Computed values

At the PET-OMAD-S (machine-learned potential) level, the (100) surface of Pt2GeSn (space group Pmmn) (6.0 Å film) shows a surface energy of 1.14 J/m².

At the r2SCAN level, a tetragonal HfTiCu(110) slab (space group I4mm, no. 107) (8.6 Å film) shows a surface energy of 2.11 J/m².

At the SOGGA level, a tetragonal YFe2GeP(100) slab (space group I4mm, no. 107) (7.7 Å film) (remark: doubtful: it includes the strain energy of another functional's geometry) shows a surface energy of 2.40 J/m².

At the HSE06 level, the (110) surface of CdHgTe2 (space group I-42d) (11.5 Å film) shows a surface energy of 0.18 J/m².

At the r2SCAN+rVV10 level, the (111) surface of YbPt3 (space group Pm-3m) (9.3 Å film) (remark: doubtful: it includes the strain energy of another functional's geometry) shows a surface energy of 1.85 J/m².

At the HSE06 level, the (010) surface of Pb3SeTe2 (space group C2/c) (6.7 Å film) (remark: doubtful: it includes the strain energy of another functional's geometry) shows a surface energy of 0.49 J/m².

At the PBEsol level, the (101) surface of ThFe2Ge2 (space group I4/mmm) (11.3 Å film) shows a surface energy of 1.91 J/m².

At the HSE06 level, a trigonal RhCu2(0001) slab (space group P-3m1, no. 164) (18.8 Å film) (remark: doubtful: it includes the strain energy of another functional's geometry) shows a surface energy of 1.52 J/m².

According to HSE06, an orthorhombic Zn3SSeTe(100) slab (space group Imm2, no. 44) (4.0 Å film) has a surface energy of 0.25 J/m².

At the PBEsol level, a hexagonal Hf2GeN(11-20) slab (space group P63/mmc, no. 194) (6.4 Å film) shows a surface energy of 1.95 J/m².

According to PBEsol+U, a monoclinic Ti2GeO6(110) slab (space group C2/c, no. 15) (7.7 Å film) (remark: doubtful: it includes the strain energy of another functional's geometry) has a surface energy of 0.20 J/m².

According to MACE-MPA-0 (machine-learned potential), an orthorhombic antiperovskite Ba3GeO(001) slab (14.9 Å film) has a surface energy of 0.35 J/m².

According to HSE06, a monoclinic OsSbTe(001) slab (space group P21/c, no. 14) (9.2 Å film) (remark: doubtful: it includes the strain energy of another functional's geometry) has a surface energy of 1.22 J/m².

At the PBEsol level, a monoclinic PtPd3Ag2(100) slab (space group P21/m, no. 11) (7.9 Å film) shows a surface energy of 1.75 J/m².

At the HSE06 level, a monoclinic Y4CoPd(110) slab (space group C2/c, no. 15) (12.7 Å film) (remark: doubtful: it includes the strain energy of another functional's geometry) shows a surface energy of 0.86 J/m².

According to PET-OMat-S (machine-learned potential), a tetragonal CeOBiS2(100) slab (space group P4/nmm, no. 129) (8.0 Å film) has a surface energy of 0.43 J/m².

According to LDA, the (110) surface of C54 TiSi2 (space group Fddd) (6.2 Å film) (remark: doubtful: it includes the strain energy of another functional's geometry) has a surface energy of 2.30 J/m².

According to HISS, the (100) surface of Y3InS (space group Cmcm) (7.8 Å film) (remark: doubtful: it includes the strain energy of another functional's geometry) has a surface energy of 1.18 J/m².

At the MEAM (force field) level, a monoclinic Ti2Pd5(001) slab (space group C2/c, no. 15) (10.6 Å film) shows a surface energy of 2.48 J/m².

At the r2SCAN+SOC level, an orthorhombic MgHg2Se3(100) slab (space group Imm2, no. 44) (8.6 Å film) (remark: doubtful: it includes the strain energy of another functional's geometry) shows a surface energy of 0.29 J/m².

At the PBEsol level, an orthorhombic MgPd6Ag5(010) slab (space group Cmmm, no. 65) (6.0 Å film) shows a surface energy of 1.47 J/m².

According to HSE06, an orthorhombic CuZn3Ga(110) slab (space group Cmcm, no. 63) (8.1 Å film) (remark: doubtful: it includes the strain energy of another functional's geometry) has a surface energy of 0.95 J/m².

At the TPSS level, a triclinic CsInBr3(010) slab (space group P-1, no. 2) (22.5 Å film) (remark: doubtful: it includes the strain energy of another functional's geometry) shows a surface energy of 0.08 J/m².

At the PBEsol level, a monoclinic Fr2Na3I5(010) slab (space group C2/m, no. 12) (7.4 Å film) shows a surface energy of 0.18 J/m².